Simulation summary

Pd₂Pb₂SeS (space group Pc), 2 + 2 superlattice by MACE-MPA-0 (machine-learned potential) (remark: doubtful: it relaxed to a cell whose proportions differ from the given one's by over 8%) → elastic Debye temperature θ_D 154.1 K
α-gallium nitride by hybrid DFT (HSE06) → calculated band-gap energy 3.27 eV; vs measured: band gap 3.4 eV (2H)
Ca₂MgBeSb₂H₂ (space group P3m1), 1 + 1 superlattice by DFT (PBEsol) → E_f -0.54 eV/atom
La₂Y₂PTeSe₂ (space group P2/m), 2 + 2 superlattice by DFT (r2SCAN) → average DOS within approximately ±0.4 eV of the Fermi level 0.427 states/eV per atom
SnAu (space group P6/mmm), 1 + 1 superlattice by WC → calculated band-gap energy 0.00 eV; vs measured: SnAu (B8_1, P63/mmc): band gap 0 eV (a metal, no gap)
Cu3C (space group R-3c) by PET-OMat-S (machine-learned potential) → second-order elastic constant C44 33.30 GPa, highest zone-center phonon frequency of the computed cell 658.6 1/cm, isotropic Poisson ratio (VRH) 0.368, longitudinal wave velocity of the polycrystalline aggregate 3.742 km/s, v_t (polycrystal) 1.712 km/s, elastic Debye temperature θ_D 254.8 K
CoNiGa₂ (space group P4/mmm), 2 + 2 superlattice by DFT-LDA → average DOS within approximately ±0.4 eV of the Fermi level 0.546 states/eV per atom
SrCuAlN (space group P4/nmm) by hybrid DFT (HSE06) → volume 17.4 Å3/atom